With r2SCAN, we obtain for Ag2MnCr2S6 [C2/m] a Bader volume averaged over Ag sites of 26.7 Å^3, a Bader volume averaged over Mn sites of 9.1 Å^3, a Bader volume averaged over Cr sites of 9.5 Å^3 and a Bader volume averaged over S sites of 24.0 Å^3.

Calculations on the La-Ag-Zn compound LaAg2Zn [Cmcm] with r2SCAN yield a Bader volume averaged over La sites of 24.1 Å^3, a Bader volume averaged over Ag sites of 24.0 Å^3 and a Bader volume averaged over Zn sites of 17.7 Å^3.